Q: What does ωB97M-V//ωB97X-D3(BJ) give for the gas-phase dissociative ionization e⁻ + ZrF4(CO) → ZrF4 + CO⁺ + 2 e⁻ (remark: not checked against measurements)?
A: The thermochemical reaction threshold ΔE(0 K) is 14.49 eV.

Task: estimate the B2GP-PLYP-D3(BJ)//ωB97X-D3(BJ) result for the gas-phase ion-pair formation e⁻ + HfCl4(OMe2) → HfCl3(OMe2)⁺ + Cl⁻ + e⁻ (remark: not checked against measurements).
Answer: thermochemical reaction threshold ΔE(0 K) 7.15 eV

Q: What does B2GP-PLYP-D3(BJ)//ωB97X-D3(BJ) give for the gas-phase reaction e + NClBr → NCl + Br⁺ + 2e (remark: not checked against measurements)?
A: The thermochemical reaction threshold ΔE(0 K) is 13.03 eV.

Task: estimate the r2SCAN-D4//ωB97X-D3(BJ) result for the gas-phase ion-pair formation e⁻ + AsH2(NEtMe) → AsH2⁻ + NEtMe⁺ (rearranged) + e⁻ (remark: not checked against measurements).
Answer: thermochemical reaction threshold ΔE(0 K) 6.19 eV